DFT results

r²SCAN predicts that cubic IrZrSr2O6 in Fm-3m has an elastic stiffness C11 of 363 GPa, an elastic stiffness C12 of 96.7 GPa and an elastic stiffness C44 of 61.5 GPa.

r²SCAN predicts that tetragonal Cu2NaPSe4 in I-42m has a r2SCAN gap without SOC of 1.14 eV.